r2SCAN meta-GGA predicts that Li$_2$IrSb (space group F$\bar{4}$3m) has a mean density of states in a window of roughly ±0.2 eV centred on E$_F$ of 0.435 states/eV per atom, an average v$_F$ of 7.181 10⁵ m/s, an isotropically averaged Drude plasma energy of 6.465 eV and an orientation-averaged ρλ product of 9.099 10⁻¹⁶ Ω m².
GGA-PBEsol gives cubic perovskite BaMoO$_3$ (space group Pm$\bar{3}$m) (ε$_{biax}$ = +3.6% in the (001) plane) a mean density of states in a window of roughly ±0.2 eV centred on E$_F$ of 0.411 states/eV per atom, an elastic strain energy of 34.24 meV atom⁻¹ and a mean in-plane stress σ$_∥$ (positive = tensile) of 11.69 GPa.
rMS-RPBEl gives CaMgPb (space group P4/nmm) (at 2 gigapascals) a mean density of states in a window of roughly ±0.2 eV centred on E$_F$ of 0.191 states/eV per atom.
GGA-PBEsol gives Zr$_2$Nb$_2$VN$_5$ (space group P3m1) (at the lattice parameters of Ta$_2$Nb$_2$VN$_5$) a mean density of states in a window of roughly ±0.2 eV centred on E$_F$ of 0.326 states/eV per atom.
r2SCAN meta-GGA gives CuYSn (space group P6$_3$mc) a mean density of states in a window of roughly ±0.2 eV centred on E$_F$ of 0.135 states/eV per atom.
r2SCAN meta-GGA gives VSn (space group P6/mmm) a mean density of states in a window of roughly ±0.2 eV centred on E$_F$ of 0.772 states/eV per atom, an isotropically averaged Drude plasma energy of 2.872 eV, an unscreened plasma energy in the basal plane of 3.308 eV, a ħω_p,c of 1.689 eV, an orientation-averaged ρλ product of 17.29 10⁻¹⁶ Ω m² and a ρ$_{0λ}$ within the basal plane of 13.22 10⁻¹⁶ Ω m².
DFT-LDA gives LuAl2Si2 (space group P-3m1) a mean density of states in a window of roughly ±0.2 eV centred on E$_F$ of 0.311 states/eV per atom.
mBEEF gives TaNbVW (space group F-43m) a mean density of states in a window of roughly ±0.2 eV centred on E$_F$ of 1.132 states/eV per atom and an average v$_F$ of 5.208 10⁵ m/s.
HSE06 hybrid DFT predicts that TaAu$_2$ (space group I4/mmm) has a mean density of states in a window of roughly ±0.2 eV centred on E$_F$ of 0.475 states/eV per atom and an average v$_F$ of 5.139 10⁵ m/s.
AM05 predicts that Ti$_7$AlN$_2$ (space group Fm$\bar{3}$m) has a mean density of states in a window of roughly ±0.2 eV centred on E$_F$ of 1.022 states/eV per atom.
r2SCAN+rVV10 gives TaMoSe$_2$Te$_2$ (space group P3m1) a mean density of states in a window of roughly ±0.2 eV centred on E$_F$ of 0.469 states/eV per atom.
HSE06+D3(BJ) predicts that ordered PtSe$_{1.5}$Te$_{0.5}$ (space group P3m1) has a mean density of states in a window of roughly ±0.2 eV centred on E$_F$ of 0.217 states/eV per atom.